DFT results

[rev-vdW-DF2] CCCHCHCH ring adsorbed on Mo(110): sum of net atomic Bader charges over the adsorbate = -1.33 e, adsorbate-induced work function change, one adsorbate per 1.12 nm² = -0.50 eV, highest harmonic vibrational frequency of the adsorbate = 3133 1/cm
[rev-vdW-DF2] CH₃C(CH)CHC(CH₂)CH₂ adsorbed on the Ru(101̄5) surface: sum of net atomic Bader charges over the adsorbate = -0.62 e, adsorbate-induced work function change, one adsorbate per 1.35 nm² = -0.53 eV, highest harmonic vibrational frequency of the adsorbate = 3069 1/cm